Within DFT-r2SCAN, CoTa₅ [C2/m, monoclinic] is found to have a minimum optical phonon frequency ω_min at the Γ point (imaginary modes negative) of 108.9 1/cm.

Within DFT-r2SCAN, Ga₃InP₃As [R3m, rhombohedral] (on the lattice of InGa3P3Sb) is found to have a minimum optical phonon frequency ω_min at the Γ point (imaginary modes negative) of 53.14 1/cm.

Within rVV10, PN2F5 [P1] is found to have a minimum optical phonon frequency ω_min at the Γ point (imaginary modes negative) of 28.55 1/cm.

AgRb₄H₅ [R3̄m, rhombohedral] was studied in DFT-PBEsol, where its minimum optical phonon frequency ω_min at the Γ point (imaginary modes negative) equals -475.4 1/cm, its average high-frequency dielectric constant equals 5.326 and its n_∞ (orientational average) equals 2.308.

Nb2O5 [C2/m] was studied in PET-OMAD-S (machine-learned potential) (remark: doubtful: a label or description may not fit the structure that was computed), where its minimum optical phonon frequency ω_min at the Γ point (imaginary modes negative) equals 51.53 1/cm.

PdYP [F4̄3m, cubic] was studied in DFT-r2SCAN, where its minimum optical phonon frequency ω_min at the Γ point (imaginary modes negative) equals 166.9 1/cm, its isotropic average of the lattice thermal conductivity tensor at 300 K equals 4.064 W/(m K) and its directionally averaged lattice thermal conductivity at 300 K without isotope scattering equals 4.084 W/(m K).

In₄NAs₂Bi [R3m, rhombohedral] (on the lattice of In4NAs2Sb) was studied in PET-OMAD-S (machine-learned potential), where its minimum optical phonon frequency ω_min at the Γ point (imaginary modes negative) equals 15.84 1/cm.

Zr₃S₃Se₂Te [P3m1, trigonal] was studied in rVV10, where its minimum optical phonon frequency ω_min at the Γ point (imaginary modes negative) equals 21.83 1/cm.

ordered Mo₀.₇₅W₀.₂₅O₃ [Cm, monoclinic] (+1.2% biaxial strain in the (001) plane) was studied in DFT-PBEsol, where its minimum optical phonon frequency ω_min at the Γ point (imaginary modes negative) equals 41.42 1/cm, its average high-frequency dielectric constant equals 5.754 and its n_∞ (orientational average) equals 2.399.

Ge2STeSe2 [Cm] (on the lattice of Si2STeSe2) was studied in rVV10, where its minimum optical phonon frequency ω_min at the Γ point (imaginary modes negative) equals 57.79 1/cm.

Within DFT-PBEsol, In3AsSb2 [P-3m1] is found to have a minimum optical phonon frequency ω_min at the Γ point (imaginary modes negative) of 56.76 1/cm.

ordered Ba₀.₅Ca₀.₅O [P4/mmm, tetragonal] was studied in DFT-r2SCAN, where its minimum optical phonon frequency ω_min at the Γ point (imaginary modes negative) equals -207.3 1/cm.